Computed values

With HSE06, we obtain for cubic LiTl₃F₆ (space group Fm-3m) an enthalpy of formation of -2.09 eV atom⁻¹.

With r²SCAN+rVV10, we obtain for tetragonal Ba₅Tl₂Pb (space group I4/mcm) a crystal density of 6.20 g cm⁻³, an atomisation energy per atom of 2.90 eV atom⁻¹ and a N(E_F) of 0.582 per eV per atom.

With HSE06, we obtain for hexagonal SnO (space group P6₃cm) a calculated band gap E_g of 1.22 eV. In the lab, SnO (P4/nmm) shows a band gap of 0.7 eV (indirect, optical absorption).

Calculations on monoclinic SrCuMnF₇ (space group C2/c) with r²SCAN yield a volume per atom of 14.3 Å3/atom.